DFT results

formula; space group; theory; calculated excess of the smallest direct bandgap over the fundamental bandgap at the DD-RSH-CAM level [eV]
thallium beryllium bromide (Tl3Be2Br11); P321; DD-RSH-CAM with spin-orbit coupling; 0.13
MgS2O7; P21; DD-RSH-CAM; 0.00
magnesium lead phosphide (Mg2PbP2); P-3m1; DD-RSH-CAM with spin-orbit coupling; 0.00
LuSeBr; Pmmn; DD-RSH-CAM with spin-orbit coupling; 0.00
InSBr; Pmn21; DD-RSH-CAM with spin-orbit coupling; 0.00
β-Cu2HgI4; -; DD-RSH-CAM with spin-orbit coupling; 0.00
lithium copper aluminum selenide (LiCuAl2Se4); I-4; DD-RSH-CAM with spin-orbit coupling; 0.00
antifluorite Li2S; Fm-3m; DD-RSH-CAM; 1.01